{"formula": "amorphous SiOCN containing 11 atomic percent hydrogen (modeled as Si₄₀O₄₀N₁₈C₁₀H₁₄)", "case": "reaction Si-N + CH3OH → Si-OCH3 + H-N of one molecule with one Si-N bond, for one typical Si–N bond of length 1.74 Å, Si bound to 2 O and 2 N, departing N bound to 3 Si, Si–N–Si angles of 107° and 124° to this bond", "xc": "PBE0-D3(BJ) on r²SCAN+rVV10 geometries", "remark": "the same calculation in r2SCAN+rVV10 missed its lab check on reaction energies; the glass is a bond-switching model", "energy of reaction from the separated gas molecule and glass, negative when energetically favored [eV]": 1.05}
{"formula": "Zr impurity at the Σ9 (221)[11̄0] symmetric tilt grain boundary in face-centered cubic Rh", "case": "area per solute atom of 0.87 nm²", "xc": "r2SCAN", "remark": "only its sign was checked against measurements; the host has moments that may be an artifact", "Rice-Wang strengthening energy per solute atom (positive = strengthening, negative = embrittling), solute left at its as-cleaved site [eV]": 0.00, "W_sep(segregated) − W_sep(clean), as-cleaved solute position [J/m2]": 0.00}
{"formula": "amorphous oxide with a metal composition of In:Ga:Zn = 4:1:1", "case": "O atom (bonded to 2 In and 2 Ga; 3.60 Å from the defect) at an O vacancy holding two H (charge +2; as one H on metal and a hydroxyl; the missing O was bonded to 3 In and 1 Zn; nearest metals In at 2.1 Å, In at 2.3 Å, Zn at 2.3 Å, In at 2.6 Å and Ga at 3.3 Å)", "xc": "HSE06 on r²SCAN geometries", "remark": "such values missed their lab check; a learned potential made the glass", "C_Q(¹⁷O) [MHz]": -3.94}
{"formula": "amorphous oxide with a metal composition of In:Ga:Zn = 2:1:2", "case": "In atom (bonded to 4 O and 1 H; to 5 O without the defect; 2.13 Å from the defect) at an O vacancy holding one H (charge +1; as H on metal; the missing O was bonded to 2 In and 1 Zn; nearest metals In at 2.0 Å, Zn at 2.1 Å, In at 2.1 Å, Zn at 2.9 Å and Ga at 3.6 Å)", "xc": "r2SCAN", "remark": "such values missed their lab check, which had only other elements; a learned potential made the glass; the sign means little, as η is near 1", "quadrupole coupling constant C_Q of ¹¹⁵In [MHz]": 221, "electric field gradient asymmetry parameter": 0.95}
{"formula": "amorphous La2Si2O7", "case": "reaction La-O + H2 → La-H + H-O of one molecule with one La-O bond, at one 2.53 Å bond picked as typical, with the attacked La bonded to 8 O, and the leaving O to 4 La at angles of 93°, 103° and 111° to the bond", "xc": "rev-vdW-DF2 on r²SCAN+rVV10 geometries", "remark": "the same calculation in r2SCAN+rVV10 missed its lab check on reaction energies; a learned potential made the glass; other bonds change too; the search is unsure in glasses with a metal; counted from a lower form of the glass", "energy of reaction from the separated gas molecule and glass, negative when energetically favored [eV]": 1.87}
{"formula": "TiN/o-Hf₀.₅Zr₀.₅O₂/TiN stack in short circuit ((001)-oriented Pca2_1 film, Ti-terminated (111) electrodes)", "case": "8 cation planes thick, ordered alloy, rock-salt TiN strained to fit the film, abrupt single-domain model, polarization counted from cubic fluorite, polarized from bottom to top, with one added H atom between cation planes 4 and 5 from the bottom, one per 79 Å², neutral cell, planes counted from the interface that the polarization points away from", "xc": "r²SCAN+rVV10", "remark": "not checked against measurements; the film became distorted at an interface", "local cation–anion polar displacement normal to the interface at cation plane 2 [Å]": 0.22, "local cation–anion polar displacement normal to the interface at cation plane 3 [Å]": 0.23, "local cation–anion polar displacement normal to the interface at cation plane 4 [Å]": 0.25, "local cation–anion polar displacement normal to the interface at cation plane 5 [Å]": 0.31, "local cation–anion polar displacement normal to the interface at cation plane 6 [Å]": 0.30, "local cation–anion polar displacement normal to the interface at cation plane 7 [Å]": 0.20}
{"formula": "F_O defect in a-Ga-Zn-O (Ga/Zn = 1/1)", "case": "O site, first coordination shell in the undefected structure: 2 Ga (1.86, 1.87 Å) + 1 Zn (1.93 Å)", "xc": "r2SCAN", "remark": "a learned potential made the glass; not checked against measurements; one site in one model; includes a lasting rearrangement of the glass", "(+/-) level's depth below the conduction band minimum [eV]": -0.32}
{"formula": "amorphous indium-gallium oxide (1:5 In:Ga)", "case": "Ga atom (bonded to 4 O; 2.82 Å from the defect) at an O vacancy holding two H (charge +2; as one H on metal and a hydroxyl; the missing O was bonded to 3 Ga; nearest metals Ga at 1.9 Å, Ga at 2.2 Å, Ga at 2.3 Å, In at 3.5 Å and Ga at 3.7 Å)", "xc": "HSE06 on r²SCAN geometries", "remark": "such values missed their lab check; a learned potential made the glass", "C_Q (e²qQ/h) of ⁷¹Ga [MHz]": 21.8}